Simulation summary

B2GP-PLYP-D3(BJ)//ωB97X-D3(BJ) predicts that the gas-phase dissociative electron attachment e⁻ + AsH(NMe2) → As(NMe2)⁻ + H (remark: not checked against measurements) has a 0 K thermochemical threshold energy of 2.07 eV.